Calculated properties

At the r2SCAN ΔSCF level, a Zn atom (neighbours O at 1.89, 1.98, 2.04 and 2.07 Å; nearest metal Ga at 2.70 Å; 3.66 Å from the defect) at an O vacancy (charge +2; the missing O was bonded to 2 In and 1 Ga; nearest metals In at 2.3 Å, In at 2.3 Å, Ga at 3.2 Å, Ga at 3.3 Å and Ga at 3.3 Å) in non-crystalline In–Ga–Zn oxide with [In]:[Ga]:[Zn] = 1:1:2 (remark: not checked against measurements; a learned potential made the glass; includes a lasting rearrangement of the glass; without the cell's charged background, about 0.2 eV higher per unit of positive charge) shows a core-level Zn 2p binding-energy shift (relative to its element's mean in the defect-free film) of -0.14 eV.
According to r²SCAN, Ta_Ni at the Σ3 (111)[11̄0] STGB in CsCl-type NiAl (solute swapped for a Ni atom 1.2 Å from the plane of the boundary, one per 0.57 nm² of boundary area) (remark: not checked against measurements) has a segregation energy from a substitutional site in bulk NiAl (negative if bound) of 0.09 eV.
At the r²SCAN level, F on O's site next to Si on Ge's site in α-quartz GeO2 (P3121) (charge +1) (remark: such values missed their lab check) shows an initial-state Ge 2p binding-energy shift from the perfect crystal (one atom 2.2 Å from the defect's centre) of 1.33 eV, an initial-state O 1s binding-energy shift from the perfect crystal (one atom 2.3 Å from the defect's centre) of 0.88 eV, an initial-state O 1s binding-energy shift from the perfect crystal (one atom 2.4 Å from the defect's centre) of 1.00 eV, an initial-state O 1s binding-energy shift from the perfect crystal (one atom 2.6 Å from the defect's centre, the lower in value of 2 sorts there) of 0.19 eV, an initial-state O 1s binding-energy shift from the perfect crystal (one atom 2.6 Å from the defect's centre, the higher in value of 2 sorts there) of 0.84 eV and an initial-state O 1s binding-energy shift from the perfect crystal (one atom 3.3 Å from the defect's centre) of 0.20 eV.
According to rev-vdW-DF2, an ordered monolayer of the carboxylic acid C12H22O2 (R-COOH → RCOO* + H*, R = undec-10-enyl, H* on a surface anion) on bare rutile SnO2(110) (2.33 molecules per nm², 1 per cell) (remark: this kind of calculation missed its lab check; sensitive to the slab's thickness; such tilts were far too large) has a tilt of the tails from the surface normal of 67 degrees.
According to rev-vdW-DF2, the band of the bend of OH bonded to C and Hf (mixed with the wag of CH2 bonded to C and O; twist of CH2 bonded to C and O; the higher in wavenumber of 2 such; one mode per cell) at the reacting site after the step O-HfCl3* + glycol → O-HfCl2(OCH2CH2OH)* + HCl (earlier: HfCl4 binds at O-H and loses Cl as HCl) on α-cristobalite SiO2(101) with 4.9 single silanols per nm² (1.6 nm² cell) (remark: not checked against measurements; the product may have lower forms) has an infrared intensity (per cell, field normal to the surface) of 9.1 km/mol.
At the harmonic transition-state theory on optB88-vdW//rev-vdW-DF2 level, the reaction Sc(Me-amd)3* → Sc(Me-amd)2* + Me-amd* on Al/Sc-terminated Al3Sc(111) precovered with 6.9 H per nm² (2.03 nm² cell, Me-amd: N,N'-dimethylacetamidinate) (remark: the same calculation in rev-vdW-DF2 missed its lab check on clean surfaces' barriers; the layer rearranges into a higher form than its reference, and a lower one may exist; the search may have missed a lower arrangement of the layer; may be too fast, as any rise to the separated fragments isn't counted) shows a log10 of the forward rate constant in s⁻¹ (200 °C) of 9.7, a log10 of the forward rate constant in s⁻¹ (300 °C) of 10.3, a log10 of the forward rate constant in s⁻¹ (400 °C) of 10.7 and a log10 of the reaction probability per collision from the gas (300 °C, if the layer doesn't block it) of 0.0.
According to r2SCAN+rVV10, the reaction H(g) → H(surface) on initially clean GaAs(110) after adsorption of 3.0 H atoms per nm² (1.35 nm² surface cell) (remark: this method missed its lab check on metals) has a mean reaction energy (from zero up to this coverage) of -2.46 eV.
According to ωB97M-V/SMD//B3LYP-D4, the aqueous cleavage of the Ga-O bond of Ga(OH)2(H2O)-OSi(OH)3 (a cluster model of a silicate of Ga) by HF with H3O⁺ (3 further explicit waters, etchant at 1 mol/L, its parts already together, a path on which the metal first binds the new group) (remark: this method missed its lab check; includes the metal's uptake of water; the metal may hold too few waters; forms with a further bridge, which can be much lower, were left out) has a Gibbs energy of the product complex relative to the separated reactants (25 °C) of -44.9 kJ/mol.
At the r²SCAN level, Ti substituting for Ni at the Σ5 (310)[001] symmetric tilt grain boundary in fluorite NiSi2 (one solute atom per 0.92 nm²) (remark: not checked against measurements; the solute relaxes over 1 Å off that site) shows a segregation energy from its most stable form, off the lattice sites beside an empty Ni site, in bulk NiSi2 (negative if bound) (most stable site) of -2.11 eV.
According to r2SCAN on HSE06 geometries, the cadmium-gallium pair (Cd_Ga–Gaᵢ) in GaN (charge +1, spin 1/2, about Cs symmetry, nucleus: Ga with 3 N at 1.93 to 2.02 Å, 1 Cd at 2.43 Å and 5 Ga at 2.46 to 2.60 Å, part of the defect and with the most spin) (remark: this charge is never the stable one; the isotropic part lacks core polarization; in a test radical the isotropic part was over 25% off the all-electron value) has an isotropic ⁶⁹Ga hyperfine coupling a of 4005 MHz and an axial ⁶⁹Ga hyperfine coupling b (A∥ = a + 2b) of 60.3 MHz.
At the CCSD(T)//ωB97X-D3(BJ) level, dissociative ionization of gaseous WCl₃Br₂ into WCl₃Br + Br⁺ + 2 e⁻ by electron impact (remark: not checked against measurements; some of this molecule's thresholds have a large triples correction) shows a thermochemical threshold energy at 0 K of 13.75 eV.
According to r2SCAN+rVV10, the etch step (*N)2Si(OH)2 + H2O(g) + H2O(g) → (*N)Si(OH)3 + *NH + H2O(g) (H2O breaking the Si-N back bond, with a second H2O as the proton's relay; once the site has reacted with 1 H2O) on amorphous Si₃N₄ surface terminated with 4.3 NH₂ and 4.3 NH per nm² (reacting Si: initial d(Si-O) = 1.63, 1.66 Å, d(Si-N) = 1.75, 1.79 Å, 1.75 Å bond broken, 1.16 nm² supercell) (remark: this method missed its lab check on barriers; its edge-sharing tetrahedra may be unusually reactive; one patch of a glass that a learned potential made; one site of one small amorphous model; the surface is metastable, as it has a lower form) has an activation barrier (from the adsorbed state) of 1.88 eV, a transition-state energy (relative to the separated reactants) of 0.58 eV and a reverse barrier (from the adsorbed products) of 0.55 eV.
According to r2SCAN+rVV10//rev-vdW-DF2, the reaction SiBrCl* → SiCl* + Br* on Mo/Si-terminated tetragonal MoSi2(110) (remark: not checked against measurements) has a reaction energy (each species adsorbed separately) of -0.30 eV.
According to r²SCAN, the silicon-silicon pair (Si_In–Si_In) in c-In₂O₃ (charge +2, C1 symmetry, local vibrational mode: the 8th highest of 8 found about its light atoms, mainly a stretch of O-Si) (remark: its lab check passed, but had no case like this; further local modes may be missing) has a harmonic wavenumber of 697 cm-1 and a harmonic wavenumber (³⁰Si in place of ²⁸Si at both of the defect's Si) of 693 cm-1.
At the r²SCAN level, a Ga DB (N_3 back-bonds) with added H, SiO₂ on polar Al₀.₂₅Ga₀.₇₅N, near-interface (0.6 Å from interface 1 on the Al₀.₂₅Ga₀.₇₅N side, metal-face Al₀.₂₅Ga₀.₇₅N(0001) in contact with SiO₂) (remark: one site in one model; this method missed its lab check) shows a Ga-H bond length (charge state 0) of 1.524 Å, a harmonic Ga-H stretch wavenumber (charge state 0) of 2156 cm-1, an anharmonic Ga-H stretch wavenumber (charge state 0) of 2114 cm-1, a harmonic Ga-D stretch wavenumber (charge state 0) of 1536 cm-1 and an anharmonic Ga-D stretch wavenumber (charge state 0) of 1514 cm-1.
At the PBEsol ΔSCF on r2SCAN+rVV10 geometries level, an F atom (in a molecule with no bond to the surface; bonded to C; one of 6 alike) of intact adsorbed hexafluoroacetylacetone (enol) on hydroxylated α-Al2O3(0001), with 15.3 bridging OH per nm² (coverage 0.73 per nm²) (remark: not checked against measurements; at best metastable, as a reacted form is lower; less sure, as electrons probably drifted into a level that the hole pulls down) shows a core-level F 1s binding-energy shift (relative to F bonded to C in gaseous Hhfac, a mean over 6 such atoms) of -1.06 eV.